crystal	symmetry	system	functional	remark	result
single interstitial Ag atom in a-ZrSiO4	-	charge +1, mean over cells' lowest sites	r²SCAN	this method missed its lab check; a learned potential made the glass	distance from Ag to its nearest atom 2.26 Å
wurtzite AlN	P63mc	Be on Al's site next to Sc on Al's site, charge +1, spin 1, about C1 symmetry, nucleus: Al with 4 N at 1.85 to 1.94 Å, 3.81 Å from the atom with the most spin	r2SCAN on HSE06 geometries	-	quadrupole coupling eQVzz/h of ²⁷Al 7.14 MHz; net spin on the atom (in its Voronoi cell) -0.003 electrons
zinc-blende GaSb	F-43m	Be on Ga's site next to Ga on Sb's site, charge -1, C3v symmetry, local vibrational mode: the highest of 2 found about its light atoms, 2-fold degenerate	r²SCAN	-	harmonic wavenumber 507 cm-1; harmonic wavenumber (64-site cell, one k-point) 501 cm-1
perovskite BaTiO3 with 2 N substituting for O and 1 O vacancy per 8 formula units	-	lowest arrangement found, stress-free, space group P1, pseudocubic axes a ≤ b ≤ c	PBEsol	the same calculation in r2SCAN+rVV10 missed its lab check; the cell is polar, so this may be a frozen ferroelectric's response	soft-mode frequency along a 77 cm-1; soft-mode frequency along b 167 cm-1; soft-mode frequency along c 154 cm-1; soft-mode share of the ionic permittivity along a 0.73; soft-mode share of the ionic permittivity along b 0.26; soft-mode share of the ionic permittivity along c 0.22
C-type Y2O3	-	pair made of H in an interstitial position and a N substitutional on O, charge -1, spin 1/2, about C1 symmetry, nucleus: H with 1 N at 1.03 Å and 3 Y at 2.37 to 2.53 Å, part of the defect, 2.53 Å from the atom with the most spin	PBEsol on HSE06 geometries	this charge is never the stable one	isotropic ¹H hyperfine coupling a -0.34 MHz; axial ¹H hyperfine coupling b (A∥ = a + 2b) 0.84 MHz; net spin on the atom (in its Voronoi cell) 0.003 electrons
HfN	Fm-3m	free-standing 2.25 nm thick (100) film, 10 atomic layers, 300 K, current along [001]	r²SCAN	not checked against measurements	ballistic conductance per width 27.2 G₀/nm; ballistic conductance per cross-sectional area 0.936 ×10¹⁵ S/m²; ratio to the bulk's ballistic conductance per area 0.874; ratio to the bulk's conductivity (at the same constant relaxation time) 0.781
4H-SiC	#186	pair made of a C vacancy and an O substitutional on C, on the hexagonal site of C and the quasi-cubic site of C, net spin 0 μB at charge +2 and 1 μB at charge +1	DD-r2SCAN	such barriers missed their lab check, and real ones can be far lower	Marcus capture barrier (electron capture at charge +2) 1.08 eV; classical capture barrier from the configuration-coordinate curves (hole capture at charge +1) 0.43 eV; Marcus capture barrier (hole capture at charge +1) 0.27 eV
GaN	-	pair made of a Ga vacancy and a Be substitutional on Ga, net spin 3 μB at charge -1 and 2 μB at charge -2, in a metastable form at charge -2	r²SCAN	the spin is unsure; such values missed their lab check	relaxation energy (charge -1, from the geometry of charge -2) 0.37 eV; Huang Rhys factor (charge -1, from the geometry of charge -2) 8.6; effective phonon energy (charge -1, along the -1/-2 configuration coordinate) 32 meV; relaxation energy (charge -2, from the geometry of charge -1) 0.35 eV; Huang Rhys factor (charge -2, from the geometry of charge -1) 7.6; effective phonon energy (charge -2, along the -1/-2 configuration coordinate) 34 meV
amorphous 5:1:3 indium-gallium-zinc oxide	-	O atom (bonded to 2 In and 2 Zn; 2.66 Å from the defect) at interstitial H (charge -1; as H on metal; nearest metals Zn at 1.7 Å, Zn at 1.9 Å, In at 2.3 Å, Ga at 2.4 Å and Zn at 3.1 Å)	LAK on r2SCAN geometries	such values missed their lab check; a learned potential made the glass; usually not the lowest form at this charge	quadrupole coupling C_Q of ¹⁷O 2.56 MHz
h-BN	P63/mmc	C on N's site next to a vacancy of N, at the measured lattice, charge +1, spin 1/2, about Cs symmetry, nucleus: B with 2 N at 1.40 to 1.41 Å, 2.85 Å from the atom with the most spin	HSE06	-	quadrupole coupling eQVzz/h of ¹¹B -4.03 MHz; field-gradient asymmetry η 0.38; net spin on the atom (in its Voronoi cell) -0.002 electrons; net s spin on the atom (in its PAW sphere) -0.001 electrons; net p spin on the atom (in its PAW sphere) -0.001 electrons
hydroxylated m-HfO2(-111) surface with terminal OH, bridging OH and H2O coverages of 2.3, 2.3 and 2.3 nm⁻²	-	Zr atom (in C6H18N3Zr; bonded to 3 N, and to 2 O of the surface) of the adsorbed product of the step O-H* + Zr(NMe2)4 → O-Zr(NMe2)3* + HNMe2, coverage 0.76 per nm²	r2SCAN+rVV10	the product may have lower forms	shortest bond length Zr-N 2.06 Å; longest bond length Zr-N 2.19 Å; shortest bond length Zr-O (to the surface) 2.10 Å; longest bond length Zr-O (to the surface) 2.24 Å; height above the adsorbate-free surface's top heavy atom 0.8 Å
reaction [MoO2(C2H2O4)(C2O4)(OH)]⁻ + C2H2O4 ⇌ [MoO2(C2HO4)(C2H2O4)(C2O4)]⁻ + H2O in aqueous solution	-	ligand, in any protonation state: oxalate	PBE0-D3(BJ)/SMD//B3LYP-D4 with no outer waters	not checked against measurements, and ωB97M-V/SMD's mean absolute error on binding constants is 9.3 log units	log10 of the equilibrium constant at 25 °C -2.8
interstitial O near SiO2 on the (0001) and (000-1) faces of 4H-SiC	-	4.6 Å into the 4H-SiC from interface 1, the Si face, (0001), of 4H-SiC against SiO2, bonded to 1 C + 1 Si at charge 0, bonded to 3 Si at charge -2, Fermi level at the VBM of 4H-SiC, against O2 molecules	r²SCAN	one site in one model; a charge may be bound only by the small cell; not checked against measurements	formation energy (charge -1) 3.33 eV
F interstitial in amorphous In-Ga-Zn-O (In:Ga:Zn = 2:2:1)	-	at a site where it rests at charge -1 as a fluoride ion, with F bonded to Zn at 2.00 Å, In at 2.23 Å, In at 2.30 Å, Fermi level at the conduction band minimum, against ½F2	HSE06 (relaxed in HSE06)	a learned potential made the glass; not checked against measurements; one site in one model	formation energy (charge -1) -3.89 eV
subsurface interstitial O under the Co/Si-terminated CoSi2(110) surface	-	the most weakly bound atom of an adsorbed layer of 4.9 O atoms/nm² (4 per cell), with the others left on the surface, most stable site up to 2.15 Å deep	rev-vdW-DF2	this method missed its lab check on pure metals; a whole plane shifted sideways, so it may depend on the slab's size	energy relative to O on the surface 2.16 eV
the reactant complex of the gas-phase ligand exchange ScBr3 + BCl3 → ScBr2Cl + BBrCl2	-	singlet	r2SCAN-D4//ωB97X-D3(BJ)	not checked against measurements	enthalpy at 298 K relative to the separated reactants -52.9 kJ/mol
reaction Mo(CH2CHCH2)Cp(CO)2* → Mo(cyclo[CCHCHCHCH])(CH2CHCH2)(CO)2* + H* on Mo(321) precovered with 1.8 (Cp) per nm²	-	1.67 nm² cell	r2SCAN+rVV10//rev-vdW-DF2	the same calculation in rev-vdW-DF2 missed its lab check on clean surfaces' barriers; the clean surface was searched harder than the layer	energy of the transition state less that on the clean surface, both relative to the gas 0.52 eV
Ge(100)-(2×1), with one SH and one H on each dimer, and every SH on the same side of the row	-	Ti atom (in Cl3Ti; bonded to 3 Cl, and to S of the surface) of the adsorbed product of the step S-H* + TiCl4 → S-TiCl3* + HCl, coverage 0.78 per nm²	PBEsol ΔSCF on r2SCAN+rVV10 geometries	not checked against measurements; the product may have lower forms; less sure, as electrons probably drifted into a level that the hole pulls down; less sure for a transition metal in a compound	core-level Ti 2p3/2 binding-energy shift (relative to Ti bonded to 4 Cl in gaseous TiCl4) -3.14 eV
amorphous 10:1:1 indium-gallium-zinc oxide	-	In atom (bonded to 6 O; 3.68 Å from the defect) at an O vacancy holding one H (charge +1; as H on metal; the missing O was bonded to 1 In, 1 Ga and 1 Zn; nearest metals Ga at 1.8 Å, Zn at 2.0 Å, In at 2.2 Å, In at 3.3 Å and In at 3.7 Å)	r²SCAN	not checked against measurements; a learned potential made the glass; the structure isn't a minimum in HSE06; without the cell's charged background, about 0.2 eV higher per unit of positive charge; with the core hole its sign may differ	initial-state In 1s binding-energy shift (relative to its element's mean in the defect-free film) 0.18 eV; initial-state In 1s binding-energy shift (relative to the same atom without the defect) 0.06 eV
Zn–Te oxidation by Br2(aq) in ZnTe modeled as the Zn(OH)(H2O)2-TeH cluster	-	3 further explicit waters, etchant at 1 mol/L, multistep oxidation	PBE0-D3(BJ)/SMD//B3LYP-D4	this method missed its lab check; the change with temperature is unreliable; the metal has fewer neighbors than in many solids, so may react far more easily than its film; the metal may hold too few waters; ωB97M-V's barriers on metals are below measured ones	log10 of the Eyring rate per bond in s⁻¹ (80 °C, 1 mol/L of etchant) 9.3
bare C54-TiSi2(001)	-	surface Ti atom (bonded to 7 Si, and to O of the adsorbate; level with the adsorbate-free surface's top heavy atom) beside intact adsorbed HCHO, coverage 0.64 per nm²	PBEsol ΔSCF on r2SCAN+rVV10 geometries	its lab check passed, but had no case like this; the thin slab distorts; the surface is metastable, as it has a lower form; its calibration, in a metal, may not carry over	core-level Ti 2p3/2 binding energy (from the Fermi level, calibrated to one measured line) 453.90 eV
regular Si-N bond near the interface of nitrided SiO2 on Si0.75Ge0.25(110) strained to Si	-	0.2 Å into the amorphous SiO2 from interface 1, total charge 0, reaction: Si-N + H2 → Si-H + H-N	r2SCAN+rVV10	one path at one site in one model; may include a change elsewhere in the stack; not checked against measurements	forward barrier 1.02 eV; reverse barrier 1.83 eV; reaction energy (final less initial state) -0.81 eV
ferroelectric LiNbO3	-	vanadium substitutional on Nb	HSE06	this method missed its lab check on levels	emission width at 300 K (hole capture at charge -1) 0.81 eV
wurtzite-structured Zn0.67Mg0.33O(0001) thin film with tungsten-terminated WN(0001) top and bottom electrodes shorted together	-	8 cation planes thick, ordered alloy with zigzag chains of the rarer cation, NiAs-type WN strained to fit the film, single domain, at the interface that the polarization points away from	r2SCAN+rVV10	not checked against measurements; an interface reacted	areal density of contacts from the film's Mg to the electrode's W 11.0 per nm²; shortest length of contacts from the film's Mg to the electrode's W 3.02 Å; mean length of contacts from the film's Mg to the electrode's W 3.09 Å